gaseous MnOF, name: fluorooxomanganese
functional: binary-encounter-Bethe (BEB) theory on Hartree-Fock orbitals with an ωB97M-V threshold
remark: not checked against measurements; its ionization threshold is unsure; Hartree-Fock's electronic state may differ from DFT's; spin-contaminated
total ionization cross section at an incident electron energy of 100 eV: 5.37 Å²
total ionization cross section at an incident electron energy of 200 eV: 4.95 Å²
total ionization cross section at an incident electron energy of 500 eV: 3.32 Å²
total ionization cross section at an incident electron energy of 1000 eV: 2.14 Å²

gaseous GeCl3(dmae), name: trichloro(2-dimethylaminoethoxy)germane
functional: binary-encounter-Bethe (BEB) theory on Hartree-Fock orbitals with an ωB97M-V threshold
remark: not checked against measurements
total ionization cross section at an incident electron energy of 100 eV: 24.2 Å²
total ionization cross section at an incident electron energy of 200 eV: 19.3 Å²
total ionization cross section at an incident electron energy of 500 eV: 11.3 Å²
total ionization cross section at an incident electron energy of 1000 eV: 6.86 Å²